{"formula": "L12 Pt3V", "case": "uniaxial [001] strain of +3%, laterally clamped", "xc": "WC", "calculated E_g [eV]": 0.00}
{"formula": "TiNbAlC", "sg": "P-6m2", "xc": "DFT-r2SCAN", "phonon contribution to the basal-plane electrical resistivity at 300 K [micro-ohm cm]": 19.17, "c-axis resistivity due to electron-phonon scattering at 300 K [micro-ohm cm]": 39.06, "electron-phonon interaction constant lambda": 0.226, "electronic MFP λ_e (T = 300 K) [nm]": 9.758, "lab value": "TiNbAlC (P63/mmc): resistivity = 78 μΩ cm (300 K)"}